DFT results

CaSnF4(001) (space group P4/mmm, No. 123) by r²SCAN (remark: may be polar) → surface energy 2.4 J/m²
La2ZnPdO6(10-2) (space group P21/c, No. 14) by r²SCAN → surface energy 1.4 J/m²